DFT results

ScVC2 in R-3m, (11-20) surface, 4.6 Å film
functional: WC
work function: 3.74 eV

EuO in Fm-3m, (001) surface, 5.1 Å film
functional: LDA
work function: 1.78 eV
experimental value: EuO (Fm-3m): work function = 1.8 eV

TaNbC2 in P-6m2, (11-20) surface, 3.7 Å film
functional: PBE
work function: 3.91 eV

L12 LiAu$_3$(111) slab, 4.6-Å-thick slab
functional: RPBE+D3
work function: 4.39 eV